DFT results

cubic aluminum arsenide, at a pressure of 4 GPa
functional: PBE+D3
hole mass (harmonic mean over directions): 0.254 m_e